Computed values

HSE06, on the structure from r2SCAN, of the electrons alone, at long wavelengths run on β-TeO2 finished: birefringence Δn calculated with HSE06 = 0.336, refractive index n (HSE06) = 2.074; vs experiment: size of the birefringence = 0.35 (tellurite, single crystal, at 671 nm), refractive index = 2.18 (tellurite, orthorhombic, at 671 nm)
DFT (r2SCAN) run on Ti2Ni2Sn in No. 136 finished: width of the photon-energy interval showing hyperbolic behaviour = 0.00 eV, CIE 1976 a,b chroma = 3, L* colour parameter = 80, a* (CIE 1976 L*a*b*) = 2, yellowness (b*) = 2, minimum plasma energy over polarizations = 1.84 eV